First-principles data

When the (100) tetragonal CaPd$_{2}$SiP surface (I4mm, no. 107) (t$_{film}$ = 8.2 Å) is calculated with r2SCAN-L, the theoretical energy band gap is 0.00 eV.
We ran HSE06 on the (100) monoclinic InAlS$_{2}$ surface (C2, no. 5) (t$_{film}$ = 15.0 Å) and found that its theoretical energy band gap is 1.72 eV.
When Sc4SnGeS2 (P2/m) is calculated with PBEsol, the theoretical energy band gap is 0.00 eV.
We ran PBEsol on the (001) monoclinic AgCu surface (P2$_{1}$/m, no. 11) (t$_{film}$ = 6.0 Å) and found that its theoretical energy band gap is 0.00 eV.
When the (101) tetragonal Hf$_{5}$Ru$_{4}$In surface (P4/mmm, no. 123) (t$_{film}$ = 9.4 Å) is calculated with HSE06, the theoretical energy band gap is 0.00 eV.
We ran HSE06 on the (100) surface of InGa5N6 (C2) (9.7 Å film) and found that its theoretical energy band gap is 2.39 eV.
When the (110) tetragonal AgCu$_{4}$Zn$_{5}$ surface (P4/mmm, no. 123) (t$_{film}$ = 6.0 Å) is calculated with PBEsol, the theoretical energy band gap is 0.00 eV.
We ran r2SCAN on orthorhombic Ba$_{2}$Ca$_{2}$Bi$_{2}$S (Fmmm, no. 69) and found that its theoretical energy band gap is 0.85 eV.
When Rh2Ge (Pnma) is calculated with PBEsol, the theoretical energy band gap is 0.00 eV.
When the (100) surface of Ti2Pd2In (P4/mbm) (14.7 Å film) is calculated with HISS, the theoretical energy band gap is 0.00 eV.
We ran HSE06 on the (100) tetragonal Y$_{5}$Sn$_{3}$ surface (I4/mcm, no. 140) (t$_{film}$ = 11.9 Å) and found that its theoretical energy band gap is 0.00 eV.
We ran HSE06 on the (11$\bar{2}$0) hexagonal MoRu$_{2}$Co surface (P$\bar{6}$m2, no. 187) (t$_{film}$ = 5.4 Å) and found that its theoretical energy band gap is 0.00 eV.